First-principles data

Compound, Space group, Case, Theory, Remark, Result, experiment
LiRu2Tl, I4/mmm, -, DFT (r2SCAN), doubtful: it includes the strain energy of another functional's geometry, ΔEf 0.34 eV atom⁻¹, -
In4P2AsSb, Pmm2, +2.25% uniaxial strain along [010], DFT-PBEsol, -, calculated VBM–CBM gap 0.00 eV, -
Ge4S5Se3, Pm, -, DFT-PBE, doubtful: it includes the strain energy of another functional's geometry, ΔEf -0.15 eV atom⁻¹, -
columbite titanium(IV) oxide, -, -3% biaxial strain in the (010) plane, mBJ, -, directionally averaged hole effective mass (harmonic mean) 1.528 m0, "unstrained TiO2 (anatase, I41/amd): hole mass 0.8 m_e (298 K)"
Mg6SeTe5, P3m1, -, MACE-MPA-0 (machine-learned potential), -, C44 10.46 GPa; ν (Hill average) 0.352; longitudinal wave speed cL in a polycrystal 3.917 km/s; transverse elastic wave velocity in the polycrystal 1.872 km/s; ΘD (elastic) 195.5 K, -
orthorhombic nickel monogermanide, -, -, DFT-PBE, -, lowest zone-center optical phonon frequency (negative if imaginary) 98.74 cm-1, -
silver aluminum ditelluride (AgAlTe2), R3m, -, rev-vdW-DF2, -, ΔEf -0.04 eV atom⁻¹, -
InGaAl2O6, R3, +1.2% biaxial strain in the (0001) plane, DFT-PBE, -, volume per atom 10.3 Å^3/atom, -
Pd2RuNiGe2, P-6m2, at 7.5 GPa, DFT-PBE, -, density of states N(E) averaged over approximately EF ± 0.2 eV 0.525 states/eV per atom, -
MgNi2AgGe2, Pmn21, -, PW91, -, calculated VBM–CBM gap 0.00 eV, -
Pt3Cd3Ga2, Pmm2, at 4 GPa, DFT-PBEsol, -, volume per atom 16.1 Å^3/atom, -
In3P2As, P3m1, -, GFN1-xTB (tight binding), -, volume per atom 27.0 Å^3/atom, -
Mn6SnBi, P-6m2, -, PET-OMat-S (machine-learned potential), -, volume per atom 13.8 Å^3/atom, -
Li6NBr3, C2/m, -, HSE06@PBE, -, calculated VBM–CBM gap 3.43 eV, -
HfZrTi2O8, C222, +1% biaxial strain in the (100) plane, DFT (r2SCAN), -, calculated VBM–CBM gap 2.67 eV, -
CaRuO2Se, P4/mmm, at 15 GPa, PW91, doubtful, highest spin moment of any atom 0.001 μB, -